Computed values

When an O atom (neighbours Ga at 1.88 Å (which has 5 O), Ga at 1.91 Å (5 O), Ga at 1.95 Å (5 O)) in indium gallium oxide (amorphous, 1 In per 5 Ga) (defect-free, quenched sample 8, 1 eV broadening, energy scale calibrated to ZnO's measured peak) is calculated with r2SCAN with a full core hole (remark: such values missed their lab check; a learned potential made the glass), the rising-edge energy at 0.25 Mb in the O K-edge absorption spectrum is 532.41 eV, the intensity-weighted mean energy of the O K-edge absorption (528–548 eV) is 539.15 eV, the location of the 1st of 3 maxima in the O K-edge absorption cross-section is 534.3 eV, the O K-edge XAS peak position (peak 2 of 3) is 538.9 eV and the position of the 3rd of 3 oxygen K-edge X-ray absorption peaks is 541.9 eV.

When the aqueous conversion of [Cd(C6H5O2)(H2O)4]⁺ (distorted octahedral, singlet, ligand bound by 1 phenolic O and 1 phenolic OH, protonated at coordinated phenolic O) to [Cd(C6H5O2)(H2O)3]⁺ (trigonal bipyramidal, singlet, ligand bound by 1 phenolic O and 1 phenolic OH, protonated at coordinated phenolic O) (balanced by liquid water; ligand, in any protonation state: catecholate) is calculated with r2SCAN-D4/SMD//B3LYP-D4 with no outer waters (remark: not checked against measurements), the standard Gibbs free energy change at 25 °C is 12.6 kJ/mol.

We ran HISS on Y on Hf's site next to interstitial H in monoclinic HfO2 [P21/c] (net spin 1 μB at charge -1 and 0 μB at charge -2, in a metastable form at charge -1) (remark: one charge is never the lowest (negative U); the pair isn't bound at some charges; the host also self-traps holes; such values missed their lab check) and found that its vertical luminescence energy for valence-band hole capture, initial defect charge -2 is 1.53 eV and its vertical valence-band-to-defect transition energy, initial charge -1 is 5.59 eV.

We ran r2SCAN+rVV10//rev-vdW-DF2 on the reaction CHC* → CH* + C* on Ir(111) precovered with 5.8 N per nm² (1.03 nm² cell) (remark: the same calculation in rev-vdW-DF2 missed its lab check on clean surfaces' barriers; the layer rearranges into a higher form than its reference, and a lower one may exist) and found that its energy barrier for the surface reaction from the adsorbed initial state is 1.41 eV.

When an In atom (neighbours O at 2.08, 2.09, 2.14 and 2.19 Å; H at 1.83 Å; nearest metal In at 3.29 Å; 1.83 Å from the defect) at two interstitial H from a split H2 (charge 0; as one H on metal and a hydroxyl; the metals nearest to either H are In at 1.8 Å, Ga at 2.6 Å, In at 2.7 Å, In at 2.7 Å and In at 2.8 Å) in indium gallium oxide (amorphous, 2 In per 1 Ga) is calculated with r2SCAN ΔSCF (remark: not checked against measurements; a learned potential made the glass), the In 3d XPS binding energy shift vs. the mean over In atoms in the defect-free film is -0.10 eV.

When the Hf(HF)(NH)F2* fragmentation step giving Hf(NH)F2* + HF* on a HfN(100) slab with an Hf/N mixed termination is calculated with RPBE//rev-vdW-DF2 (remark: freeing the products takes more than this barrier; no saddle, as the path falls straight to the products; a reactant or product has no intact minimum; the top lies below the separated reactants or products), the energy barrier of the proposed pathway from the adsorbed reactant is -0.27 eV.

When dissociation of adsorbed cyclo[C(CH$_3$)(SiCl$_3$)CHCHCHCH] into adsorbed cyclo[C(CH$_3$)(SiCl$_2$)CHCHCHCH] and adsorbed Cl on the Si-terminated ZrSi$_2$(021) slab (axis convention c < a < b) is calculated with harmonic transition-state theory on optB88-vdW//rev-vdW-DF2 (remark: the same calculation in rev-vdW-DF2 missed its lab check on barriers), the log10(k$_1$/s⁻¹), forward step, T = 200 °C is 1.1, the log10(k$_1$/s⁻¹), forward step, T = 300 °C is 3.2, the log10(k$_1$/s⁻¹), forward step, T = 400 °C is 4.6, the lg(k$_{rev}$/s⁻¹) at 300 °C, site-normalised, unit coverages is -6.2 and the log10 of the reaction probability per gas-surface collision at 300 °C is -5.5.

We ran HSE06 on interstitial Rh in diamond cubic Si [Fd-3m] (charge +1, spin 1, about Td symmetry) and found that its spin population summed over all Rh atoms is 0.85 electrons and its spin population summed over all Si atoms is 1.15 electrons.

We ran DD-RSH-CAM on interstitial Co in Pb2ZrTiO6 [R3m] (remark: a lower state may be missing; not converged with the cell's size; less sure for a partly filled d or f shell; a charge may not be stable; an unsure finite-size correction; this method missed its lab check) and found that its (6+/5+) level relative to the valence band maximum is 0.22 eV and its (6+/5+) level's depth below the conduction band minimum is 4.20 eV.

When a shorted capacitor of polar (Pca21) Hf0.5Zr0.5O2 (001) on Ti-ended TiN(111) and under Ta-ended TaN(111) (8 cation planes thick, ordered alloy, rock-salt TiN and rock-salt TaN strained to fit the film, abrupt single-domain model, polarization counted from cubic fluorite, polarized toward the top interface) is calculated with PBEsol on r2SCAN+rVV10 geometries (remark: not checked against measurements), the normal component of the electric field within the film (negative if directed against the polarisation) is 4.0 MV/cm.

We ran rev-vdW-DF2 with HSE06 band edges on B on Al's site in InAlP2 [P-4m2] (with the pure elements as reservoirs) (remark: not checked against measurements) and found that its E$_{form}$ (E$_F$ at midgap) is 1.95 eV and its ground-state defect charge for E$_F$ − E$_V$ = E$_g$/2 is 0.00 e.

When an O atom (bonded to 2 Ga; to 3 Ga without the defect; 3.76 Å from the defect) at interstitial H (charge -1; as a hydroxyl; nearest metals Ga at 2.4 Å, Ga at 2.5 Å, Ga at 2.8 Å, Ga at 3.0 Å and Ga at 3.2 Å) in amorphous Ga-Zn oxide (Ga:Zn = 5:1) is calculated with r2SCAN (remark: such values missed their lab check; a learned potential made the glass; metals trap two of the electrons; includes a lasting rearrangement of the glass), the C_Q(¹⁷O) is -5.90 MHz and the asymmetry parameter η of the electric field gradient tensor is 0.70.